{"formula": "orthorhombic RuB2", "xc": "RPA@r2SCAN", "formation enthalpy [eV/atom]": -0.26}
{"formula": "Nb2TiSiC4", "sg": "P3m1", "xc": "HSE06", "near-Fermi-level density of states (DOS, window half-width ≈ 0.2 eV) [states/eV per atom]": 0.360, "Voigt–Reuss–Hill shear modulus [GPa]": 78.33, "Hill Young's modulus EH [GPa]": 208.0, "single-crystal elastic constant C11 [GPa]": 325.9, "single-crystal elastic constant C12 [GPa]": 127.5, "single-crystal elastic constant C13 [GPa]": 138.3}
{"formula": "Cs2NaAsCl6", "sg": "#225", "xc": "AM05", "theoretical band gap Eg [eV]": 3.05}
{"formula": "BaRu2Sb2", "sg": "#139", "xc": "revTPSS", "formation enthalpy [eV/atom]": -0.43}
{"formula": "PtAg3", "sg": "#221", "case": "+2% axial strain in the [111] direction", "xc": "PET-OMAD-S (machine-learned potential)", "min. optical phonon freq. at Γ (imag. as negative) [1/cm]": 111.3}
{"formula": "Zn2PBr", "sg": "#122", "case": "-1% axial strain in the [001] direction", "xc": "r²SCAN", "total (electronic + ionic) dielectric constant": 12.8}
{"formula": "Hf2MoVN2", "sg": "#6", "xc": "r²SCAN", "near-Fermi-level density of states (DOS, window half-width ≈ 0.2 eV) [states/eV per atom]": 0.547, "directionally averaged bare plasma frequency [eV]": 3.446, "direction-averaged resistivity scaling figure of merit (ρ0λ) [10⁻¹⁶ Ω m²]": 16.46}
{"formula": "NaGeSb", "sg": "#156", "xc": "PBEsol", "formation enthalpy [eV/atom]": -0.16}
{"formula": "TaZn", "sg": "P4/mmm", "xc": "OFR2", "cell volume per atom [Å3/atom]": 15.6}
{"formula": "rutile VO2", "sg": "#136", "case": "+2% axial strain in the [110] direction", "xc": "BEEF-vdW", "total magnetic moment per atom [Bohr magnetons per atom]": 0.33}
{"formula": "RuNiP", "sg": "P-62m", "xc": "MACE-MPA-0 (machine-learned potential)", "remark": "without LO-TO splitting", "highest Γ-point phonon frequency [1/cm]": 388}
{"formula": "CsKH2Br4", "sg": "#97", "xc": "r2SCAN+SOC", "theoretical lowest direct bandgap [eV]": 4.941}